| crystal | case | method | remark | E_ads of both molecules together before reaction (negative if bound) [eV] | overall reaction energy, separated reactants to separated products [eV] | reaction energy ΔE = E(separated products) − E(separated reactants), best site found [eV] | reaction energy from the separated reactants to the adsorbed products, before desorption [eV] |
|---|---|---|---|---|---|---|---|
| amorphous SiO2 with 4.1 OH per nm² | etch step (*O)3Si(OH) + HF(g) + HF(g) → (*O)2SiF(OH) + *OH + HF(g) (HF breaking the Si-O back bond, with a second HF as the proton's relay), at a site where one Si atom starts bonded to O at 1.60, O at 1.63, O at 1.64, O at 1.64 Å, 1.45 nm² cell | ωB97M-V//r2SCAN+rVV10 | not checked against measurements; one patch of a glass that a learned potential made; one site of one small amorphous model; the surface is metastable, as it has a lower form | -0.92 | -0.99 | -1.64 | -1.22 |